compound; symmetry; case; method; density of states within about 0.4 eV of the Fermi level [states/eV per atom]
Y3ScO; Pm-3m, cubic; -; OFR2; 1.182
V6Mo3MnCr2; Cmmm, orthorhombic; +1.2% axial strain in the [010] direction; HSE12s+SOC; 0.597